First-principles data

## bare Cu(110) slab, reaction MoO2Cl2 → MoO2Cl* + Cl*, 1.08 nm² cell
r2SCAN+rVV10 results
remark: not checked against measurements; a structure isn't fully relaxed
reaction energy (from the separated reactants to the adsorbed products, with the surface annealed): -3.12 eV

## bare TiN(100) slab, reaction [C4H9S]* + SiH3(NSi2H6) → NSi2H6* + [C4H9S]SiH3 at a full inhibitor layer of butanethiol (bound by BuSH → C4H9S* + ½ H2; 5.6 per nm²), 1.78 nm² cell
optB88-vdW//r2SCAN+rVV10 results
remark: not checked against measurements; from a constrained structure, not a true saddle; the reference layer relaxed to a lower form
transition-state energy (relative to the separated reactants): 4.35 eV
activation barrier (from the adsorbed state): 4.82 eV

## amorphous HfO2 film surface with an areal OH density of 6.7/nm², reaction Hf(NMe2)4 → HfC8H24N4(H)* (in which the surface's O-H bond parts, with what it took from the surface in brackets; Hf(NMe2)4 = tetrakis(dimethylamido)hafnium) at a full inhibitor layer of pinacolborane (bound by HBpin + H* → BC6H12O2* + H2; 3.3 per nm²), 1.19 nm² cell, gas at 10 Pa
transition-state theory on ωB97M-V//r2SCAN+rVV10 results
remark: not checked against measurements; a higher saddle may lie on the way; one patch of a glass that a learned potential made; the product can fall back, so it assumes a further step that takes 1 s; with estimated vibrations
log10 of the net rate per site in s⁻¹, ignoring competing reactions (150 °C): -34.3
log10 of the net rate per site in s⁻¹, ignoring competing reactions (250 °C): -31.7
log10 of the net rate per site in s⁻¹, ignoring competing reactions (350 °C): -30.0

## bare W(110) slab, reaction MoO2(acac)2 → C10H13MoO6* + H* (by C-H scission; MoO2(acac)2 = bis(acetylacetonato)dioxomolybdenum) at a full inhibitor layer of (dimethylamino)trimethylsilane (bound by SiMe3(NMe2) → SiC5H14N* + ½ H2; 2.0 per nm²), 1.48 nm² cell
r2SCAN+rVV10 results
reacting C-H distance at the transition state: 1.59 Å
reacting H-W distance at the transition state: 2.02 Å
reacting C-W distance at the transition state: 3.02 Å